Calculated properties

orthorhombic Y4PtAu3 (Pmm2) | r2SCAN | CIELAB lightness: 79 | a* value: 1 | b* value: 13 | C* value in CIELAB color space: 13
hexagonal BaLaS2 (P6_3/mmc) | r2SCAN+rVV10 | CIELAB lightness: 37 | a* value: 1 | b* value: 2 | C* value in CIELAB color space: 2
tetragonal Rh3InGa2 (P4/mmm) | r2SCAN | CIELAB lightness: 75 | a* value: 1 | b* value: 2 | C* value in CIELAB color space: 2
hexagonal Sr2AgAuP2 (P-6m2) | r2SCAN | CIELAB lightness: 72 | a* value: -7 | b* value: -3 | C* value in CIELAB color space: 8
orthorhombic LaSn (Cmcm) | r2SCAN | CIELAB lightness: 72 | a* value: 2 | b* value: 0.00 | C* value in CIELAB color space: 2
tetragonal Sc2AgSn (P4/mmm) | r2SCAN | CIELAB lightness: 70 | a* value: 0.00 | b* value: 0.00 | C* value in CIELAB color space: 0.00
tetragonal Hf2WRu5B2 (P4/mbm) | r2SCAN | CIELAB lightness: 80 | a* value: 2 | b* value: 1 | C* value in CIELAB color space: 2
orthorhombic HfNbB2 (Amm2) | r2SCAN | CIELAB lightness: 74 | a* value: 2 | b* value: 6 | C* value in CIELAB color space: 6
tetragonal Mg2NbRh4In (P4/mmm) | r2SCAN | CIELAB lightness: 79 | a* value: 0.00 | b* value: 1 | C* value in CIELAB color space: 1
orthorhombic Ba2Cu2As3 (Cmcm) | r2SCAN+rVV10 | CIELAB lightness: 67 | a* value: -1 | b* value: -3 | C* value in CIELAB color space: 3
orthorhombic Hf3Ru4Sn (Pmmm) | r2SCAN | CIELAB lightness: 75 | a* value: 0.00 | b* value: 1 | C* value in CIELAB color space: 1
cubic PdInGe (F-43m) | r2SCAN | CIELAB lightness: 82 | a* value: -2 | b* value: -9 | C* value in CIELAB color space: 10